When HCO* → CH* + O* on Rh(211) is calculated with optB88-vdW//rev-vdW-DF2 (remark: the same calculation in rev-vdW-DF2 missed its lab check), the reaction barrier measured from the adsorbed reactant is 0.68 eV.